Relaxed structures from a DFT study of the aqueous equilibrium [Mn(H2O)6]³⁺ + C2H3O2⁻ ⇌ [Mn(C2H3O2)(H2O)5]²⁺ + H2O; ligand, in any protonation state: acetate

They can include metastable forms and fragments. Learned potentials proposed many of the starting structures.

A dissolved species (2 C, 13 H, 1 Mn and 7 O atoms, charge +2, quintet), relaxed in B3LYP-D4 in a continuum of water:
23
pbc="F F F"
Mn 0.067 0.578 0.437
O 0.329 -0.631 -0.951
C -0.455 -1.533 -1.496
C 0.212 -2.361 -2.554
O -1.637 -1.685 -1.167
H 1.066 -2.893 -2.107
H -0.498 -3.077 -2.984
H 0.609 -1.697 -3.337
O -0.057 1.893 1.925
O 2.045 0.988 0.333
O 0.468 -0.942 1.978
O -1.866 0.207 0.511
O -0.3 2.253 -0.931
H -0.288 1.533 2.801
H -0.627 2.669 1.775
H 2.619 0.28 -0.014
H 2.471 1.333 1.137
H -0.281 -1.208 2.538
H 1.202 -0.762 2.59
H -2.013 -0.605 -0.088
H -2.222 0.01 1.396
H -1.181 2.661 -0.887
H 0.335 2.988 -0.904

A dissolved species (2 C, 13 H, 1 Mn and 7 O atoms, charge +2, quintet), relaxed in B3LYP-D4 in a continuum of water:
23
pbc="F F F"
Mn 0.25 -0.352 -0.938
O -1.028 0.594 2.086
C 0.273 0.821 1.986
C 0.994 1.39 3.161
O 0.831 0.541 0.923
H 2.041 1.585 2.904
H 0.495 2.315 3.487
H 0.935 0.669 3.993
O -0.39 -1.217 -2.802
O 0.515 1.48 -1.912
O -0.165 -2.167 0.019
O 1.958 -0.807 -1.194
O -1.656 0.214 -0.617
H -1.403 0.862 2.946
H -0.86 -0.625 -3.414
H -0.938 -2.017 -2.731
H -0.271 1.869 -2.333
H 1.229 1.517 -2.57
H 0.405 -2.915 -0.229
H -1.081 -2.492 -0.019
H 2.102 -1.253 -2.047
H -1.892 0.326 0.327
H -2.345 -0.339 -1.026

A dissolved species (2 C, 13 H, 1 Mn and 7 O atoms, charge +2, quintet), relaxed in B3LYP-D4 in a continuum of water:
23
pbc="F F F"
Mn 0.177 0.389 0.586
O 0.227 -0.797 -0.842
C -0.72 -1.376 -1.545
C -0.21 -2.228 -2.669
O -1.924 -1.227 -1.305
H 0.495 -2.974 -2.272
H -1.042 -2.722 -3.184
H 0.347 -1.59 -3.374
O 0.294 1.676 2.103
O 2.196 0.442 0.481
O 0.354 -1.214 2.075
O -1.786 0.288 0.732
O 0.028 2.145 -0.731
H -0.055 1.372 2.96
H -0.073 2.565 1.943
H 2.599 0.224 -0.378
H 2.648 1.236 0.817
H -0.366 -1.291 2.723
H 1.178 -1.238 2.59
H -2.255 1.141 0.702
H -2.092 -0.276 -0.059
H -0.782 2.676 -0.653
H 0.763 2.78 -0.699

A dissolved species (2 C, 13 H, 1 Mn and 7 O atoms, charge +2, quintet), relaxed in B3LYP-D4 in a continuum of water:
23
pbc="F F F"
Mn -0.119 0.328 0.626
O -0.139 -0.668 -0.939
C 0.82 -1.105 -1.724
C 0.329 -1.889 -2.905
O 2.019 -0.895 -1.506
H -0.39 -1.281 -3.474
H 1.17 -2.187 -3.543
H -0.206 -2.781 -2.542
O -0.201 1.419 2.293
O 1.857 0.397 0.68
O -0.008 -1.454 1.903
O -2.133 0.172 0.637
O -0.191 2.234 -0.464
H -0.483 0.955 3.103
H -0.707 2.252 2.25
H 2.166 -0.064 -0.173
H 2.242 1.291 0.7
H 0.719 -1.478 2.548
H -0.81 -1.694 2.396
H -2.641 0.872 1.084
H -2.565 0.004 -0.22
H -1.076 2.607 -0.615
H 0.345 2.965 -0.113

A dissolved species (2 C, 13 H, 1 Mn and 7 O atoms, charge +2, quintet), relaxed in B3LYP-D4 in a continuum of water:
23
pbc="F F F"
Mn -0.004 -0.675 0.412
O 0.348 0.866 -0.852
C -0.435 1.672 -1.408
C 0.087 2.801 -2.226
O -1.722 1.584 -1.275
H 1.054 2.532 -2.67
H 0.242 3.655 -1.545
H -0.64 3.096 -2.993
O -0.18 -2.252 1.768
O 1.986 -0.815 0.54
O -0.017 0.645 2.121
O 0.093 -2.123 -1.191
O -1.798 -0.533 0.187
H 0.181 -2.091 2.657
H 0.176 -3.111 1.479
H 2.351 -1.297 1.304
H 2.494 0.012 0.457
H -0.844 0.676 2.632
H 0.694 0.524 2.772
H 0.867 -2.71 -1.217
H -0.684 -2.697 -1.292
H -1.947 0.788 -0.678
H -2.301 -0.55 1.021

A dissolved species (2 C, 13 H, 1 Mn and 7 O atoms, charge +2, quintet), relaxed in B3LYP-D4 in a continuum of water:
23
pbc="F F F"
Mn 0.134 -0.334 0.621
O 0.046 0.314 -1.116
C -0.9 0.932 -1.786
C -0.521 1.271 -3.197
O -2.004 1.204 -1.3
H -0.289 0.341 -3.739
H -1.338 1.806 -3.696
H 0.392 1.886 -3.191
O 0.873 1.575 1.417
O -1.73 0.194 1.02
O 2.008 -0.95 0.183
O -0.633 -2.308 0.045
O 0.335 -1.045 2.472
H 0.502 1.871 2.266
H 1.837 1.65 1.511
H -2.057 0.68 0.187
H -1.843 0.788 1.783
H 2.641 -1.036 0.918
H 2.465 -0.477 -0.536
H 0.015 -3.029 -0.017
H -1.37 -2.657 0.574
H 1.045 -0.663 3.019
H 0.391 -2.014 2.562

A dissolved species (2 C, 13 H, 1 Mn and 7 O atoms, charge +2, quintet), relaxed in B3LYP-D4 in a continuum of water:
23
pbc="F F F"
Mn -0.129 0.299 0.638
O -0.119 -0.642 -0.963
C 0.855 -1.035 -1.753
C 0.388 -1.76 -2.981
O 2.049 -0.83 -1.505
H 1.243 -2.043 -3.606
H -0.174 -2.656 -2.677
H -0.301 -1.112 -3.544
O -0.242 1.337 2.336
O 1.843 0.387 0.716
O -0.014 -1.522 1.86
O -2.14 0.111 0.623
O -0.227 2.24 -0.39
H -0.527 0.845 3.128
H -0.759 2.164 2.31
H 2.168 -0.05 -0.144
H 2.219 1.285 0.762
H 0.704 -1.565 2.513
H -0.82 -1.79 2.333
H -2.663 0.776 1.105
H -2.564 -0.014 -0.246
H 0.325 2.954 -0.028
H -1.116 2.621 -0.487

A dissolved species (2 C, 13 H, 1 Mn and 7 O atoms, charge +2, quintet), relaxed in B3LYP-D4 in a continuum of water:
23
pbc="F F F"
Mn 0.565 -0.023 0.442
O -0.64 -0.054 -0.97
C -1.932 -0.288 -1.029
C -2.509 -0.171 -2.408
O -2.611 -0.577 -0.037
H -2.332 0.847 -2.787
H -3.584 -0.39 -2.394
H -1.986 -0.869 -3.08
O 1.119 -2.128 0.166
O -0.798 -0.615 1.749
O 1.923 0.06 1.897
O 0.132 2.084 0.901
O 1.983 0.488 -0.904
H 1.98 -2.304 -0.25
H 1.083 -2.697 0.953
H -1.678 -0.633 1.238
H -0.907 -0.042 2.529
H 2.645 -0.593 1.858
H 2.331 0.929 2.071
H 0.739 2.739 0.518
H 0.049 2.32 1.84
H 2.752 0.992 -0.582
H 1.677 0.924 -1.72

A dissolved species with 12 outer waters (2 C, 37 H, 1 Mn and 19 O atoms, charge +2, quintet), relaxed in B3LYP-D4 in a continuum of water:
59
pbc="F F F"
Mn -0.149 0.571 -0.806
O -0.846 2.262 -1.674
C -1.986 2.539 -2.115
C -2.276 3.888 -2.678
O -2.963 1.689 -2.079
H -1.352 4.365 -3.025
H -2.705 4.5 -1.865
H -3.019 3.82 -3.483
O 0.729 -1.016 0.002
O 1.572 1.521 -0.667
O -0.756 1.361 1.172
O 0.328 -0.127 -2.852
O -1.802 -0.258 -0.978
H 1.007 -0.975 0.97
H 0.317 -1.92 -0.15
H 2.207 1.206 0.044
H 1.494 2.53 -0.556
H -1.398 0.728 1.569
H -0.025 1.498 1.833
H 1.3 -0.147 -3.021
H -0.043 -1.014 -3.034
H -2.625 0.814 -1.63
H -2.19 -0.477 -0.092
O 0.466 -3.201 3.639
H -0.33 -3.296 3.06
H 0.976 -4.015 3.509
O 1.564 -1.014 2.492
H 1.234 -0.246 2.991
H 1.215 -1.823 2.951
O -1.41 -2.337 -2.675
H -2.143 -2.611 -3.247
H -1.76 -1.614 -2.098
O -1.681 -3.203 1.933
H -2.361 -3.885 2.042
H -1.269 -3.364 1.044
O -1.142 4.106 0.834
H -1.164 3.136 0.996
H -1.182 4.509 1.714
O 3.246 0.824 1.253
H 4.199 0.803 1.076
H 3.011 -0.04 1.649
O 1.228 1.803 2.928
H 1.205 2.642 3.412
H 2.081 1.783 2.449
O 1.476 -5.422 -0.504
H 2.391 -5.106 -0.575
H 1.366 -6.019 -1.262
O -2.557 -0.646 1.623
H -3.48 -0.55 1.902
H -2.3 -1.583 1.82
O -0.346 -3.387 -0.4
H -0.765 -3.245 -1.28
H 0.31 -4.12 -0.496
O 1.321 4.086 -0.348
H 0.45 4.189 0.116
H 1.984 4.436 0.266
O 2.99 0.407 -2.937
H 3.612 -0.269 -2.626
H 2.746 0.911 -2.136

A dissolved species with 12 outer waters (2 C, 37 H, 1 Mn and 19 O atoms, charge +2, quintet), relaxed in B3LYP-D4 in a continuum of water:
59
pbc="F F F"
Mn 0.24 -0.624 -0.551
O 0.593 -1.79 -2.014
C -0.101 -2.757 -2.544
C 0.601 -3.486 -3.657
O -1.247 -3.06 -2.175
H 1.543 -3.909 -3.276
H -0.034 -4.284 -4.062
H 0.86 -2.769 -4.451
O -0.015 0.62 0.936
O 2.178 -0.319 -0.5
O 0.499 -2.271 0.936
O -1.654 -0.97 -0.725
O -0.059 1.155 -1.893
H 0.089 0.294 1.886
H -0.826 1.215 0.922
H 2.649 -0.148 -1.383
H 2.528 0.304 0.188
H -0.271 -2.329 1.546
H 1.27 -2.073 1.516
H -1.771 -1.854 -1.18
H -2.292 -0.84 0.053
H -0.996 1.47 -1.871
H 0.508 1.9 -1.566
O 1.696 3.003 -0.971
H 2.125 2.585 -0.205
H 1.328 3.83 -0.625
O 3.344 0.037 -2.794
H 2.6 0.245 -3.419
H 3.919 0.817 -2.808
O -2.672 1.986 -1.699
H -3.001 2.717 -2.242
H -3.409 1.323 -1.649
O 0.241 -0.18 3.421
H 0.319 0.553 4.08
H 1.114 -0.633 3.381
O -4.616 0.1 -1.288
H -5.518 0.451 -1.222
H -4.394 -0.202 -0.386
O -1.615 -2.019 2.772
H -1.863 -2.673 3.443
H -1.025 -1.366 3.223
O 2.553 -1.399 2.618
H 3.245 -1.897 3.08
H 2.978 -0.585 2.274
O 3.143 1.14 1.518
H 4.008 1.575 1.461
H 2.575 1.747 2.02
O 1.124 0.508 -4.288
H 1.156 1.291 -4.859
H 0.591 0.779 -3.503
O -2.192 2.076 0.96
H -2.172 2.944 1.389
H -2.41 2.229 0.006
O 0.386 1.852 5.246
H -0.063 2.657 4.944
H 1.294 2.137 5.436
O -3.27 -0.496 1.234
H -2.809 -1.04 1.919
H -3.003 0.434 1.397
